Calculated properties

We ran HSE06 on r2SCAN geometries on an O atom (neighbours Ga at 2.04 Å (which has 5 O), In at 2.05 Å (5 O), In at 2.18 Å (6 O); 2.61 Å from the defect) at interstitial H (charge -1; as H on metal; nearest metals Zn at 1.7 Å, Zn at 1.7 Å, In at 2.6 Å, Ga at 3.3 Å and Zn at 3.3 Å) in amorphous InGaZnO$_4$ (remark: such values missed their lab check; a learned potential made the glass; usually not the lowest form at this charge) and found that its quadrupole coupling C_Q of ¹⁷O is -5.00 MHz and its field-gradient asymmetry η is 0.67.

We ran r2SCAN meta-GGA on an O atom (bonded to 3 In and 1 Zn; 3.18 Å from the defect) at interstitial H (charge -1; as a hydroxyl; nearest metals Zn at 2.3 Å, Zn at 2.4 Å, Zn at 2.8 Å, Zn at 2.8 Å and In at 2.8 Å) in amorphous indium gallium zinc oxide with an atomic ratio of In:Ga:Zn = 5:1:6 (remark: such values missed their lab check; a learned potential made the glass; it may ionize in a larger cell; metals trap two of the electrons, and in HSE06 such forms are almost never as stable as charge +1; includes a lasting rearrangement of the glass) and found that its quadrupole coupling C_Q of ¹⁷O is -1.58 MHz and its field-gradient asymmetry η is 0.56.